Calculated properties

formula & case & theory & remark & ΔΦ$_{Bn}$ at the top interface vs. the unmodified interface [eV] \\
\hline
a shorted capacitor of polar (Pca21) Hf0.5Zr0.5O2 (001) between Ti-ended TiN(111) electrodes & 8 cation planes thick, ordered alloy, rock-salt TiN strained to fit the film, abrupt single-domain model, polarization counted from cubic fluorite, with Mo in place of the metal of the electrode's first plane at its top interface, polarized away from the top interface & r²SCAN+rVV10 & not checked against measurements; the film became distorted at an interface; the reference film became distorted at an interface & 0.44 \\